Calculated properties

Within r2SCAN, the (112) surface of HfRh2Ge in I4/mmm is found to have a work function of 4.12 eV.

Within r2SCAN, the (100) surface of W2Si in P4_2/mnm is found to have a work function of 4.76 eV.

The (010) surface of Re2MoB in Cmcm was studied in PBEsol, where its work function equals 5.11 eV.

The (001) surface of BaW24Al4B24As2 in P-42m was studied in r2SCAN, where its work function equals 1.16 eV.

The (011) surface of In2Pt2Sc in Pmmn was studied in r2SCAN, where its work function equals 3.56 eV.

Within r2SCAN, the (0001) surface of Cr2TaC2As in P6_3/mmc is found to have a work function of 5.50 eV.

The (101) surface of AlPtNb in Cmcm was studied in r2SCAN, where its work function equals 4.56 eV.

Within r2SCAN, the (015) surface of WV in Imma is found to have a work function of 4.06 eV.

Within r2SCAN, the (110) surface of Heusler AlPt2Sc is found to have a work function of 4.10 eV.

The (113) surface of Al2GaMg in P4/mmm was studied in r2SCAN, where its work function equals 3.96 eV.

The (10-12) surface of ZrHf2YN4 in P6_3/mmc was studied in r2SCAN, where its work function equals 2.96 eV.

The (10-10) surface of Sn3CuHf5 in P6_3/mcm was studied in r2SCAN, where its work function equals 4.36 eV.